{"compound": "barium silver phosphide BaAg2P2", "space_group": "I4/mmm", "method": "PBEsol", "DOS within ~0.2 eV of EF [states/eV per atom]": 0.317, "polarization-averaged intraband plasma energy [eV]": 2.775, "in-plane Drude plasma frequency [eV]": 2.793, "c-axis unscreened plasma energy [eV]": 2.738, "orientationally averaged ρλ figure of merit [10⁻¹⁶ Ω m²]": 35.85, "ρλ perpendicular to the c-axis [10⁻¹⁶ Ω m²]": 35.84}
{"compound": "WLi2OF5", "space_group": "Cm", "method": "PBEsol", "DOS within ~0.2 eV of EF [states/eV per atom]": 0.584, "G_VRH [GPa]": 35.62, "E_Hill [GPa]": 89.27, "Poisson's ratio (Voigt–Reuss–Hill average)": 0.253, "isotropic aggregate VP [km/s]": 4.491, "vt (polycrystal) [km/s]": 2.582}
{"compound": "Ti3Pt2CoAl3", "space_group": "P-62m", "method": "PBEsol", "DOS within ~0.2 eV of EF [states/eV per atom]": 0.611}
{"compound": "SrNiCuAl", "space_group": "R3m", "method": "rVV10", "DOS within ~0.2 eV of EF [states/eV per atom]": 0.556, "mean magnitude of the group velocity on the Fermi surface [10⁵ m/s]": 5.565}
{"compound": "Ca-Au-Ag compound Ca2AuAg", "space_group": "P4/mmm", "method": "HSE06", "DOS within ~0.2 eV of EF [states/eV per atom]": 0.586, "mean magnitude of the group velocity on the Fermi surface [10⁵ m/s]": 7.370}
{"compound": "lithium copper silicide LiCu2Si", "space_group": "Fm-3m", "method": "LDA", "DOS within ~0.2 eV of EF [states/eV per atom]": 0.213, "mean magnitude of the group velocity on the Fermi surface [10⁵ m/s]": 10.95}
{"compound": "HfSi2", "space_group": "P6422", "method": "SCAN+rVV10", "DOS within ~0.2 eV of EF [states/eV per atom]": 0.333}
{"compound": "Y-Cu-Zn compound Y3CuZn2", "space_group": "P-3m1", "system": "on the lattice of Y3AuZn2", "method": "PBEsol", "DOS within ~0.2 eV of EF [states/eV per atom]": 1.039, "polarization-averaged intraband plasma energy [eV]": 3.152, "in-plane Drude plasma frequency [eV]": 3.360, "c-axis unscreened plasma energy [eV]": 2.687, "orientationally averaged ρλ figure of merit [10⁻¹⁶ Ω m²]": 17.56, "ρλ perpendicular to the c-axis [10⁻¹⁶ Ω m²]": 15.76}
{"compound": "Ru-Al compound Ru2Al3", "space_group": "I4/mmm", "system": "+3.38% shear strain between [100] and [001]", "method": "r2SCAN", "DOS within ~0.2 eV of EF [states/eV per atom]": 0.244, "strain energy [meV per atom]": 6.103, "shear stress τ [GPa]": 4.229}
{"compound": "Hf-Ti-Al compound Hf2TiAl", "space_group": "Fm-3m", "method": "SCAN+rVV10", "DOS within ~0.2 eV of EF [states/eV per atom]": 0.823, "mean magnitude of the group velocity on the Fermi surface [10⁵ m/s]": 3.209, "degree of spin polarisation around EF [%]": -34.46, "largest single-site spin moment (m_max) [μB]": 1.395}
{"compound": "Mg-Rh-Au compound Mg3Rh2Au", "space_group": "Cmmm", "system": "on the lattice of Mg3Rh2Ni", "method": "r2SCAN", "DOS within ~0.2 eV of EF [states/eV per atom]": 0.209, "polarization-averaged intraband plasma energy [eV]": 5.242, "orientationally averaged ρλ figure of merit [10⁻¹⁶ Ω m²]": 16.43}
{"compound": "Ti-Nb-Mo-Cu compound TiNbMoCu", "space_group": "F-43m", "system": "+1% biaxial strain in the (001) plane", "method": "r2SCAN", "DOS within ~0.2 eV of EF [states/eV per atom]": 0.947, "mean magnitude of the group velocity on the Fermi surface [10⁵ m/s]": 3.441, "strain energy [meV per atom]": 1.537, "average in-plane stress (tensile positive) [GPa]": 1.797}
{"compound": "Mg-Sc-Ru-Cu compound MgScRuCu", "space_group": "F-43m", "method": "revTPSS", "DOS within ~0.2 eV of EF [states/eV per atom]": 0.317, "mean magnitude of the group velocity on the Fermi surface [10⁵ m/s]": 4.137}
{"compound": "Nb2N", "space_group": "P42/mnm", "method": "r2SCAN+SOC", "DOS within ~0.2 eV of EF [states/eV per atom]": 0.660}
{"compound": "ε-InAu3", "system": "-3% uniaxial strain along [001]", "method": "r2SCAN", "DOS within ~0.2 eV of EF [states/eV per atom]": 0.310}
{"compound": "V-Mo compound V5Mo", "space_group": "P-3m1", "system": "+2.4% biaxial strain in the (0001) plane", "method": "optB88-vdW", "DOS within ~0.2 eV of EF [states/eV per atom]": 1.391, "average in-plane stress (tensile positive) [GPa]": 3.557}
{"compound": "Nb-Pt compound Nb2Pt", "space_group": "I4/mcm", "system": "-1.6% biaxial strain in the (001) plane", "method": "WC", "DOS within ~0.2 eV of EF [states/eV per atom]": 0.984}
{"compound": "NaCl-type ScSe", "system": "+2% biaxial strain in the (001) plane", "method": "r2SCAN", "DOS within ~0.2 eV of EF [states/eV per atom]": 0.640, "mean magnitude of the group velocity on the Fermi surface [10⁵ m/s]": 6.310, "strain energy [meV per atom]": 11.19, "average in-plane stress (tensile positive) [GPa]": 4.107}
{"compound": "ruthenium gallium germanide RuGaGe", "space_group": "F-43m", "method": "PBEsol", "DOS within ~0.2 eV of EF [states/eV per atom]": 0.568, "mean magnitude of the group velocity on the Fermi surface [10⁵ m/s]": 6.958, "G_VRH [GPa]": 20.62, "E_Hill [GPa]": 58.98, "C11 [GPa]": 160.6, "C12 [GPa]": 131.3}
{"compound": "SrAg5", "space_group": "F-43m", "system": "at 0.5 GPa", "method": "r2SCAN+D3(BJ)+SOC", "remark": "doubtful", "DOS within ~0.2 eV of EF [states/eV per atom]": 0.480}
{"compound": "yttrium bismuth oxide Y2BiO2", "space_group": "I4/mmm", "method": "optB88-vdW", "DOS within ~0.2 eV of EF [states/eV per atom]": 0.128}
{"compound": "Ti-Zr-Bi compound TiZrBi", "space_group": "I4/mmm", "method": "TM", "DOS within ~0.2 eV of EF [states/eV per atom]": 1.110}
{"compound": "ε-SnCu3", "space_group": "Pmmn", "method": "HSE06", "DOS within ~0.2 eV of EF [states/eV per atom]": 0.207}
{"compound": "manganese platinum germanide Mn2PtGe", "space_group": "P4/mmm", "system": "-2.4% uniaxial strain along [100]", "method": "HSE12", "DOS within ~0.2 eV of EF [states/eV per atom]": 0.282, "degree of spin polarisation around EF [%]": -4.05, "largest single-site spin moment (m_max) [μB]": 4.403, "strain energy [meV per atom]": 3.018, "σ (uniaxial, tension positive) [GPa]": -2.368}
{"compound": "V-Ag-Ga compound VAgGa2", "space_group": "P4/mmm", "method": "AM05", "DOS within ~0.2 eV of EF [states/eV per atom]": 0.441}
{"compound": "Re-Sn compound Re3Sn", "space_group": "Pm-3n", "method": "r2SCAN", "DOS within ~0.2 eV of EF [states/eV per atom]": 0.985}
{"compound": "Sr-Al-Ag-Sn compound SrAlAgSn2", "space_group": "I-4m2", "method": "r2SCAN+D3(BJ)", "DOS within ~0.2 eV of EF [states/eV per atom]": 0.301}
{"compound": "Zr-Ga compound Zr2Ga", "space_group": "P6_3/mmc", "method": "GAM", "DOS within ~0.2 eV of EF [states/eV per atom]": 0.959}
{"compound": "W-Cu-Pd compound W2CuPd3", "space_group": "Pmm2", "system": "on the lattice of W2PtPd3", "method": "r2SCAN", "DOS within ~0.2 eV of EF [states/eV per atom]": 0.551}
{"compound": "titanium carbide Ti3C", "space_group": "R-3c", "system": "on the lattice of Ti3O", "method": "optB88-vdW", "DOS within ~0.2 eV of EF [states/eV per atom]": 0.851}
{"compound": "Hf-In compound Hf3In", "space_group": "Pm-3n", "system": "at 6 GPa", "method": "WC", "DOS within ~0.2 eV of EF [states/eV per atom]": 0.824}
{"compound": "Hf2Se3Te", "space_group": "Cm", "system": "at 8 GPa", "method": "HSE06+D3(BJ)", "DOS within ~0.2 eV of EF [states/eV per atom]": 0.055}